With ωB97M-V//ωB97X-D3(BJ), we obtain for the gas-phase dissociative ionization e⁻ + SiI(OMe) → Si(OMe)⁺ + I + 2 e⁻ (remark: not checked against measurements) a thermochemical threshold energy at 0 K of 9.18 eV.

With r²SCAN+rVV10, we obtain for the reaction Al-N + H2O → Al-OH + H-N of one molecule with one Al-N bond in AlN glass (at one 1.86 Å bond picked for a low product, with the attacked Al bonded to 4 N, and the leaving N to 4 Al at angles of 94°, 101° and 139° to the bond, in the product) (remark: a learned potential made the glass; other bonds change too; the molecule falls apart with no barrier; the attacked bond doesn't fully break) a distance from the attacked Al to the leaving N of 1.96 Å, a distance from the attacked Al to the molecule's O of 1.93 Å, a distance from the molecule's O to the transferred H of 3.44 Å and a distance from the leaving N to the transferred H of 1.03 Å.

With CCSD(T)//ωB97X-D3(BJ), we obtain for the dipolar dissociation (DD) channel e⁻ + IrO₂(OH) → [OH]⁻ + [IrO₂]⁺ + e⁻ (gas phase) (remark: not checked against measurements; some of this molecule's thresholds have a large triples correction) a thermochemical threshold energy at 0 K of 12.14 eV.

With HISS, we obtain for an O vacancy near the interface of orthorhombic Hf0.5Zr0.5O2(100) on amorphous SiO2 (1.8 Å into the amorphous SiO2 from interface 1, total charge 0, reaction: Si-Si + a free H atom → Si• + H-Si, or a bridge of H) (remark: one path at one site in one model; an end point may not be fully relaxed; may include a change elsewhere in the stack; the path dips below its end; not checked against measurements) an energy of the final state relative to the neutral site alone and a free H atom of -0.39 eV.

Calculations on a Ga atom (bonded to 5 O; 3.51 Å from the defect) at an O vacancy holding one H (charge -1; as H on metal; the missing O was bonded to 1 In and 3 Ga; nearest metals Ga at 1.5 Å, Ga at 2.1 Å, Ga at 2.1 Å, In at 2.3 Å and In at 3.5 Å) in amorphous indium gallium oxide with an atomic In:Ga ratio of 1:5 with DFT (r2SCAN) (remark: such values missed their lab check; a learned potential made the glass; metals trap two of the electrons, and in HSE06 such forms are almost never as stable as charge +1) yield a quadrupole coupling C_Q of ⁷¹Ga of -24.4 MHz and a field-gradient asymmetry η of 0.20.

With PBE0-D3(BJ)/SMD//B3LYP-D4 with no outer waters and a literature proton hydration energy, we obtain for the dissociation C₃H₇NO₂ ⇌ C₃H₆NO₂⁻ + H⁺ in water (ligand, in any protonation state: L-alaninate) (remark: the same calculation in ωB97M-V/SMD missed its lab check; the method's mean absolute error on like measurements is 3.8 log units) a pKa at 25 °C of 12.5.

Calculations on C on the N site at the 180° domain boundary on the (101̄0) plane in wurtzite AlN (IDB*-type zigzag wall, +4% biaxial c-plane strain, defect charge -1, wall area per defect 94 Å², migration under a flat-wall constraint) with HSE06 on r²SCAN+rVV10 geometries (remark: not checked against measurements) yield a barrier for the same area of wall without the defect of 1.975 eV.

Calculations on a two-atom system of uncharged Te and Pt in free space (most stable electronic state found, E = 0 for the dissociated atoms) with scalar-relativistic ωB97M-V (remark: not checked against measurements) yield an interaction energy (0.9 Å apart) of 516.2 eV, an interaction energy (1 Å apart) of 326.7 eV and an interaction energy (1.1 Å apart) of 209.5 eV.

Calculations on a free-standing HfO₂ slab (parent phase: monoclinic P21/c, orientation: (1̄11), cation layers: 6) (bare, doped with 1 Al for Hf and 1 interstitial H per 44 Å² cell, dopants in the second cation layer) with r²SCAN on r²SCAN+rVV10 geometries (remark: the same calculation in r2SCAN+rVV10 missed its lab check) yield a segregation energy from the film's middle (negative if favorable) of -0.254 eV per Al.

Calculations on a Pca2_1 HfO₂ (001) slab in vacuum (6 cation layers) (polar axis along c, under +3% biaxial strain, 1 OH⁻ adsorbed on the positive surface and 1 H⁺ on the negative surface per 28 Å² cell) with HSE06 on r²SCAN+rVV10 geometries (remark: not checked against measurements; rough, as the bare film leaves this phase) yield an energy change from the bare film (per pair of charges put on the faces, taking up H2O, negative if favorable) of -0.229 eV.

With r²SCAN+rVV10, we obtain for the band of the Si-O stretch of O bonded to Hf and Si (one mode per cell) at the reacting site after the step O-H* + Hf(NEtMe)4 → O-Hf(NEtMe)3* + HNEtMe on amorphous SiO2 with 4.1 OH per nm² (1.5 nm² cell) (remark: not checked against measurements; one small patch, and a learned potential made the glass; the product may have lower forms) an infrared intensity (per cell, field normal to the surface) of 230 km/mol.

Calculations on the (O_F–O_F) defect complex in fluorite calcium difluoride (charge 0, atom: F with 4 Ca at 2.30 to 2.46 Å, 3.1 Å from the defect) with HSE06 ΔSCF on r²SCAN geometries (remark: such values missed their lab check, which had only other elements) yield a core-level F 1s binding-energy shift (relative to the perfect crystal) of 0.13 eV.

With harmonic transition-state theory on r²SCAN+rVV10//rev-vdW-DF2, we obtain for the reaction C2H4* → CH2CH* + H* on Si-terminated NbSi2(10-12) (remark: the same calculation in rev-vdW-DF2 missed its lab check on barriers) a log10 of the forward rate constant in s⁻¹ (200 °C) of 4.3, a log10 of the forward rate constant in s⁻¹ (300 °C) of 5.9, a log10 of the forward rate constant in s⁻¹ (400 °C) of 7.0, a log10 of the backward rate constant in s⁻¹ (300 °C, per site at unit coverages) of 2.6 and a log10 of the reaction probability per collision from the gas (300 °C) of -0.2.

Calculations on Ag on In's site in free-standing monolayer InSe with r²SCAN+rVV10 (remark: such values missed their lab check) yield a transition level above valence band (0/-1) of 1.36 eV, a transition level below conduction band (0/-1) of 0.71 eV, a transition level relative to the vacuum level (0/-1) of -4.91 eV, a transition level above valence band (-1/-2) of 2.08 eV, a transition level below conduction band (-1/-2) of -0.01 eV and a transition level relative to the vacuum level (-1/-2) of -4.19 eV.

Calculations on zincblende Ga₀.₇₅Sc₀.₂₅N with 4.17% Y cation substitution (0 GPa, Ga₃₄Sc₁₂Y₂N₄₈ quasirandom supercell, single configuration) with r²SCAN+rVV10 yield an effective coordination number of N of 3.9 and a mean bond length of N of 1.990 Å.

Calculations on an adlayer of atomic H on Co/Si-terminated CoSi(100) (1.17 nm² cell) with rev-vdW-DF2 yield a work function (20.5 per nm²) of 4.40 eV and a mean Bader charge per adsorbate (20.5 per nm²) of -0.38 e.